DFT (PBE) predicts that Ba2MnO3 in C2/c (remark: not the ground state) has a frequency of the lowest Γ-point optical mode (negative values denote imaginary frequencies) of 50.92 cm^-1.

PET-OMat-S (machine-learned potential) gives HfWN2O2 in Pc a frequency of the lowest Γ-point optical mode (negative values denote imaginary frequencies) of 114.4 cm^-1.

EAM (force field) predicts that Al<sub>2</sub>NiCo in No. 26 (remark: doubtful: it relaxed to a cell whose proportions differ from the given one's by over 8%) has a frequency of the lowest Γ-point optical mode (negative values denote imaginary frequencies) of -69.54 cm^-1.

PET-OMat-S (machine-learned potential) predicts that FeCo2Zn in P4/mmm has a frequency of the lowest Γ-point optical mode (negative values denote imaginary frequencies) of 179.1 cm^-1.

PET-OMAD-S+D3(BJ) (machine-learned potential) gives GaIn<sub>5</sub>Se<sub>6</sub> in No. 8 a frequency of the lowest Γ-point optical mode (negative values denote imaginary frequencies) of 34.50 cm^-1.

MACE-MPA-0 (machine-learned potential) predicts that Sc<sub>3</sub>Y<sub>2</sub>N<sub>5</sub> in No. 71 has a frequency of the lowest Γ-point optical mode (negative values denote imaginary frequencies) of 103.8 cm^-1.

MACE-MPA-0 (machine-learned potential) predicts that AuIn4 in Ccce has a frequency of the lowest Γ-point optical mode (negative values denote imaginary frequencies) of 32.30 cm^-1.

MACE-MPA-0 (machine-learned potential) predicts that Cu<sub>3</sub>InO<sub>2</sub> in No. 166 has a frequency of the lowest Γ-point optical mode (negative values denote imaginary frequencies) of 37.62 cm^-1.

PET-MAD-S 1.6 (machine-learned potential) predicts that Ga<sub>3</sub>PAsSb in No. 8 has a frequency of the lowest Γ-point optical mode (negative values denote imaginary frequencies) of 71.61 cm^-1.

DFT (PBE) predicts that NbScC<sub>2</sub> in No. 166 has a frequency of the lowest Γ-point optical mode (negative values denote imaginary frequencies) of 193.1 cm^-1.

DFT (PBE) predicts that Ti<sub>2</sub>NBr in No. 187 has a frequency of the lowest Γ-point optical mode (negative values denote imaginary frequencies) of 147.0 cm^-1.

PET-OMAD-S (machine-learned potential) predicts that MoTiC in No. 156 has a frequency of the lowest Γ-point optical mode (negative values denote imaginary frequencies) of 185.8 cm^-1.

PET-OMat-S (machine-learned potential) predicts that Al<sub>4</sub>Co<sub>3</sub> in No. 8 has a frequency of the lowest Γ-point optical mode (negative values denote imaginary frequencies) of 103.5 cm^-1.

PET-OMAD-S (machine-learned potential) gives PdPtSi<sub>2</sub> in No. 11 a frequency of the lowest Γ-point optical mode (negative values denote imaginary frequencies) of 59.19 cm^-1.

PET-OMat-S (machine-learned potential) gives Ta<sub>2</sub>NbV<sub>2</sub>C<sub>5</sub> in No. 71 a frequency of the lowest Γ-point optical mode (negative values denote imaginary frequencies) of 95.00 cm^-1.

PET-MAD-S 1.6+D3(BJ) (machine-learned potential) gives Ga<sub>2</sub>Te<sub>2</sub>ClI in No. 10 a frequency of the lowest Γ-point optical mode (negative values denote imaginary frequencies) of 12.83 cm^-1.